Calculated properties

Within r2SCAN+rVV10, thiophene adsorbed on clean Mo(110) surface (1.12 nm² periodic slab model) is found to have a shortest distance from the molecule's C to the surface's Mo of 2.15 Å, a shortest distance from the molecule's S to the surface's Mo of 2.46 Å, an elongation of the molecule's most stretched C-S bond on adsorption of 9 % and a net Bader charge of the adsorbed molecule of -1.05 e.